Calculated properties

Formula	System	Method	Remark	Length of the O–Mo bond [Å]	z − z(top heavy atom of the adsorbate-free surface) [Å]
bare anatase TiO2(101)	O atom (bonded to Mo) of intact adsorbed MoOCl4, coverage 0.86 per nm²	r²SCAN+rVV10	partly dissociated, with a bond stretched by over 18%; at best metastable, as a reacted form is lower	1.66	2.2